Calculated properties

rev-vdW-DF2 run on ZrF* → Zr* + F* on the Si-terminated ZrSi2(021) surface (c < a < b setting) (remark: this method puts whole depositions too far uphill) finished: Δ_rE for separately adsorbed species = 0.88 eV
DFT (r2SCAN) run on Ga vacancy near the interface of a HfO2 layer on a GaN(0001) substrate, 0.9 Å into the GaN from interface 1, the Ga face, (0001), of GaN against HfO2, at a site bonded to 3 N + 1 O, Fermi level at the VBM of GaN, against α-Ga (remark: one site in one model; the defect moves or rebonds away from this site; includes a wider rearrangement of the stack; not checked against measurements) finished: E_form(q = +2) = 3.81 eV
r²SCAN+rVV10 on rev-vdW-DF2 geometries run on pristine (001) facet of monoclinic-phase ZrO2, ordered monolayer of the carboxylic acid C13H26O2 (R-COOH → RCOO* + H*, R = dodecyl, H* on a surface anion), 2-molecule cell, 2.48 molecules/nm² (remark: not checked against measurements; the surface may rebuild to a lower form; includes a rearrangement of the surface) finished: SAM formation energy per molecule vs the unfunctionalized surface and gas-phase precursor (negative if exothermic) = -3.51 eV
a mean-field microkinetic model on r²SCAN+rVV10//rev-vdW-DF2 (worse than guessing on published processes) run on thermally activated ALD of Ir on the (211) face of iridium by dosing (buta-1,3-diene)(cyclopentadienyl)iridium and then NH3, doses: 10 Pa for 2 s then 100 Pa for 10 s, with 5 s purges (remark: this model missed its lab check; every site acts as a step edge in the model; the precursor already loosens a ligand as it lands; the model has no sink for the precursor's carbon, so any that stays limits growth; no growth of Ir, with solid C favoured; that may be false, as this functional puts deposition too far uphill) finished: net per-cycle Ir growth at 100 °C = 0.00 atoms/nm²
HISS run on 3C-SiC, point defect B_C, spin magnetic moments of 1 and 0 μB in charge states 0 and -1, respectively (remark: such values missed their lab check) finished: energy released on relaxing charge state 0 from the equilibrium geometry of charge state -1 to its own = 0.46 eV, HR factor, q = 0, starting at the q = -1 geometry = 6.3, energy of the effective phonon mode at charge 0, 1D configuration coordinate for the 0/-1 transition = 67 meV, energy released on relaxing charge state -1 from the equilibrium geometry of charge state 0 to its own = 0.54 eV, HR factor, q = -1, starting at the q = 0 geometry = 6.6, energy of the effective phonon mode at charge -1, 1D configuration coordinate for the 0/-1 transition = 77 meV
HSE06 on r²SCAN geometries run on amorphous In-Zn mixed oxide with a molar In-to-Zn ratio of 5:1, O atom (bonded to 2 In and 2 Zn; 2.60 Å from the defect) at an O vacancy holding one H (charge +1; as H on metal; the missing O was bonded to 3 In and 1 Zn; nearest metals In at 1.8 Å, In at 2.0 Å, Zn at 2.2 Å, In at 2.4 Å and In at 3.4 Å) (remark: such values missed their lab check; a learned potential made the glass; includes a lasting rearrangement of the glass) finished: C_Q(¹⁷O) = -2.64 MHz
DFT (r2SCAN) run on W (space group Pm-3n), point defect Cd_W, lowest-energy inequivalent site finished: Bader charge on Cd = -0.41 e, Cd site moment, m(Cd) = 0 μ_B, defect relaxation volume = 1.1 Å^3, d_min(Cd-W) = 2.85 angstrom
LAK on r²SCAN geometries run on amorphous Ga-Zn mixed oxide with a molar Ga-to-Zn ratio of 1:1, O atom (bonded to 1 Ga and 3 Zn; to 1 Ga and 2 Zn without the defect; 3.02 Å from the defect) at interstitial H (charge -1; as H on metal; nearest metals Zn at 1.7 Å, Zn at 1.7 Å, Zn at 2.8 Å, Zn at 3.1 Å and Ga at 3.2 Å) (remark: such values missed their lab check; a learned potential made the glass; usually not the lowest form at this charge; the sign means little, as η is near 1) finished: C_Q(¹⁷O) = -2.97 MHz
DD-r²SCAN run on m-HfO2, (Ti_Hf–V_O) defect complex, O site in a shell of 3 Hf, mean radius 2.08 Å, charge states +2 and +1 with net moments of 0 μB and 1 μB respectively (remark: the host also self-traps holes; such values missed their lab check) finished: vertical emission energy for radiative capture of a hole by the defect in charge state +1 = 2.32 eV, E_abs for hole photoemission to the valence band from q = +2 (vertical) = 4.49 eV
HSE06 on r²SCAN+rVV10 geometries run on monoclinic P21/c Hf0.5Zr0.5O2 with 12.5% cation-site La doping and 3.12% of O sites vacant for charge compensation, epitaxial constraint: polar phase (001), biaxial strain +2%, orientation of lowest energy for this phase, 1 SQS, Hf14Zr14La4O62 (remark: not checked against measurements; the polar phase is strongly distorted) finished: highest occupied electronic level measured from that of the polar Pca2_1 film, with energies lined up at the anions = 0.01 eV, CBO with respect to the polar Pca21 film, aligned at the anions = -0.04 eV
r²SCAN+rVV10 run on one adsorbed Bi atom on an Cu(110) substrate finished: shortest distance to an Cu atom at the most stable adsorption site = 2.68 angstrom, height above the topmost atom of the clean surface at the most stable adsorption site = 1.55 angstrom, net atomic charge from Bader analysis at the most stable site = 0.04 e, unsigned Hirshfeld spin moment of the adatom in its ground-state adsorption site = 0.00 μ_B
optB88-vdW//rev-vdW-DF2 run on the reaction Mo(N(CH3)2)4* → Mo(CH3NCH2)(N(CH3)2)3* + H* on Si-terminated tetragonal MoSi2(112) precovered with 4.8 H per nm², 1.65 nm² cell (remark: the same calculation in rev-vdW-DF2 missed its lab check on clean surfaces' barriers; the surface itself rearranges; any barrier to entering the layer is left out) finished: transition-state level on the energy profile, with the gas-phase reactant as zero = -2.18 eV
hybrid DFT (HSE06) run on wurtzite GaN, (Sc_Ga–V_N) defect complex, charge +2, spin 1/2, about Cs symmetry, nucleus: Ga with 3 N at 1.88 to 1.89 Å, 3.35 Å from the atom with the most spin (remark: the isotropic part lacks core polarization) finished: Fermi contact term for ⁶⁹Ga = -40.3 MHz, ⁶⁹Ga anisotropic hyperfine parameter b (A∥ = a + 2b) = 18.7 MHz
RPBE run on AlN (space group P63mc), ordered alloy with O on 1 of 8 N sites, wurtzite structure, neutral Al8N7O cell of symmetry P1, in tension along [0001], other stresses relaxed (remark: may be of another magnetic state; the cell distorts with no load, and only one orientation of that was followed; a metastable form, as the cell has a lower one with no load) finished: true stress in tension at 1% strain = 2.88 GPa, true stress in tension at 2.5% strain = 7.28 GPa, true stress in tension at 5% strain = 14.4 GPa, true stress in tension at 6.2% strain = 17.8 GPa, true stress in tension at 7.5% strain = 20.8 GPa, true stress in tension at 8.8% strain = 23.5 GPa
RPBE//r²SCAN+rVV10 run on amorphous Ta2O5 with 4.7 OH/nm², reaction O-H* + O-AlMe2* → (O)2AlMe* + CH4 (later ligand exchange; following O-H* + AlMe3 → O-AlMe2* + CH4; the grafted Al is bonded to one O and one OH of the surface), lateral cell area of 1.27 nm² (remark: not checked against measurements; one patch of a glass that a learned potential made) finished: reaction energy with products at infinite separation = -0.45 eV, ΔE_r at the best site identified, products at infinite separation = -1.05 eV, ΔE_rxn (adsorbed products, before desorption) = -0.36 eV, desorption energy of the gas-phase product = -0.09 eV
DFT (PBEsol) run on Sc-doped anatase TiO2 with 1 Sc on the Ti sublattice and 1 Li at interstitial sites per 16 f.u., Pmm2 symmetry, lowest in energy of the configurations tested, relaxed at zero stress (remark: not checked against measurements) finished: lowest non-acoustic phonon frequency at the gamma point (49-atom cell, LO-TO splitting omitted) = 50 cm⁻¹, highest Γ-point optical phonon frequency (49-atom cell, without LO-TO splitting) = 813 cm⁻¹
DFT (r2SCAN) run on cubic ZnS, (Ag_Zn–V_S) defect complex, energetically preferred configuration in each charge state (remark: not checked against measurements) finished: (+/−) level relative to the valence band maximum = 1.03 eV, d(E_T − E_V)/dp, +1/-1 level = -141 meV/GPa, d[E_C − ε(+1/-1)]/dP = 199 meV/GPa
B3LYP-D4/C-PCM with no outer waters run on water-solvated [MoO(C2H3O2)(OH)2(H2O)2] complex, distorted octahedral, doublet, ligand bound by 1 carboxyl O; ligand, in any protonation state: acetate finished: harmonic frequency of the highest-energy normal mode = 3831 cm⁻¹
hybrid DFT (HSE06) run on bixbyite In2O3 (space group Ia-3), (N_O–H_i) defect complex, spin magnetic moments of 1 and 0 μB in charge states +3 and +2, respectively, metastable in charge state +2 (remark: it has rearranged away from the named sites; one charge is never the lowest (negative U); the pair isn't bound at some charges) finished: (3+/2+) level relative to the valence band maximum = 1.31 eV, (3+/2+) level's depth below the conduction band minimum = 1.30 eV
PBEsol + non-self-consistent spin-orbit coupling on rescaled r²SCAN geometries run on Os2Al3 (space group I4/mmm), isolated [100] nanowire with a diameter of 1.5 nm, made, 40-atom Al24Os16 repeat unit, axial transport at 300 K (remark: not checked against measurements; functionals differ widely on its moments; its moments gain little, and may vanish with more k-points) finished: ballistic conductance at E − E_F = -0.2 eV = 14.2 G₀, ballistic conductance at E − E_F = -0.1 eV = 13.3 G₀, ballistic conductance at E − E_F = +0.1 eV = 12.9 G₀, ballistic conductance at E − E_F = +0.2 eV = 13.3 G₀
DFT (r2SCAN) run on 2H-WSe2, point defect N_Se, spin magnetic moments of 1 and 0 μB in charge states 0 and -1, respectively finished: configuration-coordinate difference ΔQ between the q = 0 and q = -1 equilibrium geometries = 0.65 amu^½ Å, maximum atomic displacement between charge states 0 and -1 = 0.03 angstrom
harmonic transition-state theory on optB88-vdW//rev-vdW-DF2 run on the reaction Al(Me-amd)(CH3)* → Al(CH3)* + Me-amd* on Al/Ru-terminated RuAl(110), Me-amd: N,N'-dimethylacetamidinate (remark: the same calculation in rev-vdW-DF2 missed its lab check on barriers) finished: log10 k_f(200 °C) in s⁻¹ = 6.9, log10 k_f(300 °C) in s⁻¹ = 7.5, log10 k_f(400 °C) in s⁻¹ = 7.9, log10 of the reverse rate constant in s⁻¹ at 300 °C, per site at unit coverages = 8.0
optB86b-vdW on r²SCAN geometries run on MoC (space group P-6m2), vacancy-assisted Ag migration, replacing molybdenum, with a molybdenum-site vacancy as its partner (remark: not checked against measurements; activation energies built on it missed their lab check) finished: E_m in the (001) plane = 3.39 eV, upper bound on the migration barrier for three-dimensional diffusion = 3.69 eV, highest saddle-point energy for solute jumps, relative to the most stable solute–vacancy pair = 2.58 eV
LC-ωPBE-D3(BJ)/SMD//B3LYP-D4 run on Ge-Si bond oxidation in an aqueous medium with H2O2 as the oxidizing agent (SiGe represented by a GeF3-SiH3 cluster), 3 additional explicit water molecules, 1 M etchant, stepwise oxidation (remark: this method missed its lab check; the change with temperature is unreliable; ωB97M-V's barriers for Ge and SiGe are far above those from measured etch rates) finished: log10 k (Eyring, per bond, k in s⁻¹, 80 °C, 1 M etchant) = 0.5